When LiMnPt2Sn2 in #115 is calculated with HSE12s, the near-Fermi-level density of states (DOS, window half-width ≈ 0.4 eV) is 0.407 states/eV per atom, the DOS spin polarization near EF is -6.06 %, the maximum atom-resolved spin moment is 4.576 μ_B and the LiPtSn–MnPtSn mixing energy (F-43m endmembers as reference) is 6.901 meV per atom.

When NiAl2 in Fm-3m is calculated with MACE-MPA-0 (machine-learned potential), the polycrystalline shear modulus in the Voigt-Reuss-Hill approximation is 51.58 GPa, the polycrystalline Young's modulus (Hill) is 133.5 GPa, the c11 is 171.6 GPa, the c12 is 76.07 GPa, the c44 is 54.30 GPa and the Hill-averaged Poisson ratio is 0.294.

When RbK2TeH in #123 is calculated with PET-OMat-S (machine-learned potential), the compression modulus is 14 GPa.

We ran LDA on a neutral Ar interstitial in LaAuOS in Cmme (32-atom cell) and found that its computed largest spacing between adjacent energy levels near the Fermi level is 1.045 eV and its computed HOMO-LUMO energy gap ΔEHL is 1.045 eV.

We ran HSE06 on Si incorporated on the Ge sublattice (Si_Ge) (3-fold site) in Co2Hf3Ge4 in #12 (1-in-16 replacement) and found that its DOS spin polarization near EF is 2.46 % and its maximum atom-resolved spin moment is 1.344 μ_B.

When the (001) surface of Ta6WMo5 in Immm (6.8 Å film) is calculated with HSE06 (remark: doubtful: it includes the strain energy of another functional's geometry), the γ_surf is 3.12 J/m².

When a (010)-oriented surface of Ag2Al in #8 (thickness t = 4.4 Å) is calculated with r²SCAN, the computed bandgap is 0.00 eV.

We ran r2SCAN+D3(BJ)-ATM on Cu4Ge2SeS5 in #1 and found that its cell volume per atom is 18.5 Å³/atom.

When Ge incorporated on the O sublattice (Ge_O) (site 2 of 3) in θ-Al2O3 (1-in-36 replacement) is calculated with LDA (remark: doubtful: it includes the strain energy of another functional's geometry), the substitution energy is 12.57 eV.

We ran r²SCAN on Hf3Ti2TaN6 in #12 and found that its minimum distance between any two atoms is 2.177 Å.

When Pb incorporated on the Co sublattice (Pb_Co) in Ta2Co in #140 (1-in-8 replacement) is calculated with HSE06, the near-Fermi-level density of states (DOS, window half-width ≈ 0.4 eV) is 0.573 states/eV per atom.

When a (110)-oriented surface of MgSc3Pd2 in #123 (thickness t = 7.1 Å) is calculated with HSE06 (remark: doubtful: it includes the strain energy of another functional's geometry), the γ_surf is 1.24 J/m².